InP(100)-(2×2), ending in P dimers with one H each, surface P atom (bonded to H, P and 2 In; 0.4 Å below the surface's top heavy atom; one of 4 alike) by HSE06 ΔSCF on r2SCAN+rVV10 geometries (remark: its lab check passed, but had no case like this) -> P 2p3/2 XPS binding energy on the vacuum scale with single-line experimental calibration 134.33 eV, P 2p3/2 chemical shift referenced to the substrate's own P 2p3/2 line 1.12 eV